First-principles data

According to ωB97M-V//ωB97X-D3(BJ), a ligand-transfer intermediate in the gas-phase reaction Pt(CH2CHCH2)2 + GeH4 → PtH(CH2CHCH2) + GeH3CH2CHCH2 (S = 0, its only reacting bonds being the original Pt–C and the newly formed Pt–H) (remark: not checked against measurements) has a H(298 K) − ΣH(free reactants, 298 K) of -10.9 kJ/mol.